First-principles data

Crystal & System & Method & Remark & Quadrupole coupling C_Q of ¹⁷O [MHz] \\
\hline
InGaZnO$_4$ (amorphous) & O atom (bonded to 2 Ga and 1 Zn; 3.51 Å from the defect) at an O vacancy (charge 0; the missing O was bonded to 2 In, 1 Ga and 1 Zn; nearest metals Ga at 1.4 Å, In at 2.0 Å, Zn at 2.5 Å, In at 2.7 Å and Zn at 3.2 Å) & LAK on r2SCAN geometries & such values missed their lab check; a learned potential made the glass & 4.73 \\